DFT results

With r²SCAN with HSE06 band edges, we obtain for Hf_Zn in sphalerite zinc monoselenide (remark: further charges may be stable) an E(+2/+1) - E_VBM of 1.60 eV and an E_CBM - E(+2/+1) of 0.82 eV.
Calculations on V_Se⁰ in Zn₈TeSe₇ [F4̄3m] (site 24g at 0.5 0.25 0.25, Se-rich) with r2SCAN yield a defect formation enthalpy ΔHf of 3.6 eV.